DFT results

ordered Mg₀.₅Zn₀.₅SiAs₂ in I4̄, no. 82
functional: r²SCANh
net magnetization: 0.00 μB/atom

rhombohedral Sb₂Te₃, scheme: MBD-FI, parts: layers
functional: HSE06 without dispersion (on r²SCAN+rVV10's structures)
exfoliation energy E_exf at the HSE06 level with no vdW term: 1.4 meV/Å^2

SbB3O6 in C2, (11-1) surface
functional: r2SCAN
surface energy per unit area: 0.71 J/m²

wurtzite BP in P6₃mc, no. 186
functional: derived from a search for surface states (r²SCAN)
semi-local surface gap normalised to the bulk value, E_g,surf/E_g,bulk: 39 %

Ag₂BaF₄ in Pnma, no. 62
functional: r2SCAN
bulk modulus B: 55 GPa

Sn₄P₃ in R3̄m, no. 166
functional: r²SCAN+rVV10
bulk modulus B: 60 GPa

Mg2ZnSe2S in Cmc21, (100) surface
functional: r2SCAN
surface energy per unit area: 0.49 J/m²

CaCu3O4 in Pm-3n
functional: r²SCAN+U
formation energy: -1.45 eV atom⁻¹